Calculated properties

Q: What does LC-ωPBE-D3(BJ)/SMD//B3LYP-D4 give for the aqueous cleavage of the Si-N bond of Si(OH)3-N(SiH3)2 (a cluster model of silicon nitride) by H2O2 (keeping its O-O bond) (3 further explicit waters, etchant at 1 mol/L, associative path) (remark: this method missed its lab check; ωB97M-V's Si-N barriers are far below those from measured etch rates)?
A: The overall free-energy barrier ΔG‡ (25 °C, largest climb from the reactants or any earlier minimum) is 101.7 kJ mol⁻¹ and the log10 of the per-bond transition state theory rate in s⁻¹ at 25 °C in 1 M etchant is -5.0.

Task: estimate the DFT (PBEsol) result for the band of the scissor of GeH2 bonded to C and Si (mixed with the rock of CH3 bonded to Ge; one mode per cell) at the reacting site after the step GeH3CH3(g) → GeH2CH3* + H* (at the two atoms of one dimer (bare Si and bare Si)) on clean Si(001)-(2×1) surface (cell area 2.4 nm²) (remark: the product may have lower forms).
Answer: harmonic frequency ω 833 cm^-1

Q: What does LDA on r²SCAN+rVV10 geometries give for a short-circuited Ru(0001)/Hf0.5Zr0.5O2(111)/Ru(0001) capacitor with a polar Pca2_1 film (6 cation planes thick, ordered alloy, hcp Ru strained to fit the film, abrupt single-domain model, polarization relative to cubic fluorite, Al replacing the metal in the top electrode's first plane, P pointing toward the top interface) (remark: not checked against measurements)?
A: The out-of-plane electric field E_film (negative if opposed to the polarization P) is -2.3 MV/cm.

Q: What does rev-vdW-DF2 give for the band of the bend of CH bonded to two C and Ru (mixed with the C-C stretch of CH bonded to two C and Ru; the highest in wavenumber of 3 such; 2 modes per cell) at the reacting site before the step O-H* + O-Ru(EtCp)* → (O)2Ru* + EtCpH (earlier: Ru(EtCp)(dmpd) binds at O-H and loses dmpd as Hdmpd; dmpd = 2,4-dimethylpentadienyl) on SiO2 (amorphous, surface OH: 4.1 nm⁻²) (cell area 1.5 nm²) (remark: such values missed their lab check in r2SCAN+rVV10; one small patch, and a learned potential made the glass)?
A: The intensity-weighted band center in the harmonic approximation is 1201 cm^-1.

Task: estimate the ωB97M-V/C-PCM//B3LYP-D4 result for the aqueous cleavage of the Si-H bond of Si(SiH3)3-H (a cluster model of silicon) by F⁻ (4 further explicit waters, etchant at 1 mol/L, an alternative to the lowest path found, direct path with no adduct) (remark: this method missed its lab check).
Answer: overall free-energy barrier ΔG‡ (25 °C, largest climb from the reactants or any earlier minimum) 139.9 kJ mol⁻¹

Q: What does detailed balance with unit sticking on optB88-vdW//rev-vdW-DF2 give for CO(ads) on Rh(100) (remark: the same calculation in rev-vdW-DF2 missed its lab check on binding energies)?
A: The log10 k_des (s⁻¹) at 200 °C is -5.5, the log10 k_des (s⁻¹) at 300 °C is -1.8 and the log10 k_des (s⁻¹) at 400 °C is 0.7.

Q: What does transition-state theory on r²SCAN+rVV10 give for the ligand transfer F* + TiCl4 → Cl* + TiFCl3, which hands Cl to a top Zr atom (originally bonded to 6 F; already with 1 Cl in place of as many F) on ZrF4 (β polymorph), (100) surface (1.54 nm² surface cell) (remark: this method missed its lab check on barriers; a higher saddle may lie on the way; a lower path may exist; the products lie above the transition state)?
A: The log10 of the rate per vacant site in s⁻¹ for barrier crossing from the gas phase, 1 Torr and 150 °C is -1.4, the log10 of the rate per vacant site in s⁻¹ for barrier crossing from the gas phase, 1 Torr and 250 °C is -1.0, the log10 of the rate per vacant site in s⁻¹ for barrier crossing from the gas phase, 1 Torr and 350 °C is -0.7, the log10(k/s⁻¹) from the adsorbed state at 150 °C is 2.4, the log10(k/s⁻¹) from the adsorbed state at 250 °C is 4.4 and the log10(k/s⁻¹) from the adsorbed state at 350 °C is 5.7.

Q: What does DD-PBE0 on HSE06 geometries give for Ca on Al's site next to Ge on Al's site in wurtzite AlN in P63mc (charge -1, spin 1/2, about C1 symmetry, nucleus: Al with 4 N at 1.83 to 1.90 Å, 3.27 Å from the atom with the most spin) (remark: this charge is never the stable one)?
A: The ²⁷Al CQ is -4.23 MHz and the ∫(ρ↑ − ρ↓) dV over the atom's Voronoi cell is 0.016 electrons.

Task: estimate the HSE06 hybrid DFT result for the Mg-C pair (Mg_Al–C_Al) in sapphire (Al2O3) (charge -1, spin 1/2, about C1 symmetry, nucleus: Al with 6 O at 1.76 to 2.08 Å, 2.9 Å from the atom with the most spin) (remark: the isotropic part lacks core polarization).
Answer: principal ²⁷Al hyperfine coupling of smallest magnitude 12.7 MHz, intermediate-magnitude principal value of the ²⁷Al hyperfine tensor 13.1 MHz and largest-magnitude principal component of A(²⁷Al) 17.6 MHz

Q: What does DLPNO-CCSD(T)/CBS//B3LYP-D4 plus ωB97M-V/SMD solvation give for the Si-O bond-breaking step in wet etching of SiO2 (modeled by the Si(OSiH3)F2-OSiH3 cluster) by liquid water (no additional explicit H2O molecules, 1 mol/L etchant, direct route without an adduct) (remark: this method missed its lab check)?
A: The overall free-energy barrier ΔG‡ (25 °C, largest climb from the reactants or any earlier minimum) is 138.8 kJ mol⁻¹ and the log10 of the pseudo-first-order Eyring rate constant per bond in s⁻¹ at 25 °C in pure water is -11.5.

Task: estimate the r²SCAN ΔSCF on r²SCAN+rVV10 geometries result for an Al atom (bonded to 2 C and Cl, and to N of the surface) of intact adsorbed AlMe2Cl on β-Si3N4(10-10) (4.5 NH2/nm², 4.5 NH/nm²) (coverage = 0.76/nm2) (remark: not checked against measurements).
Answer: chemical shift of the aluminum 2p3/2 binding energy relative to aluminum bound to 2 C and Cl in vapour-phase dimethylaluminium chloride -2.83 eV, ΔEi of the Al 2p3/2 level w.r.t. Al bonded to 2 C and Cl in gaseous AlMe2Cl -1.59 eV and Al 2p3/2 CLS final-state contribution (ref. Al bonded to 2 C and Cl, gaseous AlMe2Cl) -1.24 eV

Q: What does PBEsol on r²SCAN geometries give for Pt in solid solution in Nb2N in P-31m, No. 162 (rich limits from the elemental reference phases or the onset of spontaneous vacancy formation, neglecting secondary compound phases) (remark: the same calculation in r2SCAN missed its lab check)?
A: The equilibrium activation energy Q for diffusion via Nb vacancies in the Nb-rich limit, measured from its lowest-energy site is 5.98 eV and the equilibrium Ea for Nb-vacancy-assisted diffusion from the ground-state site, N-rich is 4.37 eV.

Q: What does HSE06 hybrid DFT give for the O-Si pair (O_i–Si_Hf) in ZrHfO4 in Pc, No. 7 (polar orthorhombic phase, Hf and Zr in alternate (001) planes, charge -1, spin 1/2, about C1 symmetry, nucleus: O with 2 Zr at 2.03 to 2.18 Å and 1 Hf at 2.12 Å, 4.57 Å from the atom with the most spin) (remark: this charge is never the stable one)?
A: The isotropic part of the ¹⁷O hyperfine tensor is -4.42 MHz, the anisotropic part b of the ¹⁷O hyperfine interaction (A∥ = a_iso + 2b) is -3.17 MHz, the nuclear quadrupole coupling constant of ¹⁷O is 1.62 MHz, the asymmetry parameter η is 0.58, the ∫(ρ↑ − ρ↓) dV over the atom's Voronoi cell is 0.017 electrons and the integrated s spin density inside the atomic PAW sphere is 0.001 electrons.

Task: estimate the r²SCAN ΔSCF on r²SCAN+rVV10 geometries result for a C atom (bonded to 3 H, N and Hf) of intact adsorbed Hf(NEtMe)4 on hydroxylated monoclinic HfO2(-111), with 2.3 terminal OH and 2.3 bridging OH per nm² (coverage 0.76 per nm²) (remark: not checked against measurements).
Answer: core-level C 1s binding-energy shift relative to C bonded to 3 H and N in gaseous Hf(NEtMe)4, a mean over 4 such atoms -0.80 eV, C 1s ΔEi, initial-state part, relative to C bonded to 3 H and N in gaseous Hf(NEtMe)4, averaged over 4 such atoms 0.45 eV and relaxation part of the C 1s core-level binding-energy shift relative to C with 3 H and N neighbors in isolated gas-phase tetrakis(ethylmethylamino)hafnium, averaged over 4 such atoms -1.25 eV

Q: What does RPBE//rev-vdW-DF2 give for the reaction Ni(dmap)2* → Ni(CH3N(CH3)CH2C(CH3)O)(dmap)* + H* on Al/Ni-terminated NiAl(110) precovered with 1.8 dmap per nm² (1.64 nm² cell, dmap: 1-dimethylamino-2-propoxide) (remark: the barrier may be too high, as the path starts above the reactants' lowest state; the layer rearranges into a higher form than its reference, and a lower one may exist; the search may have missed a lower arrangement of the layer)?
A: The apparent activation energy relative to the gas-phase reactant is 2.82 eV.

Task: estimate the r2SCAN meta-GGA result for a Ga atom (bonded to 4 O; 3.85 Å from the defect) at an O vacancy (charge +2; the missing O was bonded to 2 In and 1 Ga; nearest metals In at 2.5 Å, Ga at 2.6 Å, In at 2.6 Å, In at 3.2 Å and In at 3.5 Å) in amorphous InGaZnO_x (In/Ga/Zn molar ratio 4/1/1) (remark: such values missed their lab check; a learned potential made the glass).
Answer: C_Q(⁷¹Ga) 15.2 MHz and electric field gradient asymmetry parameter 0.64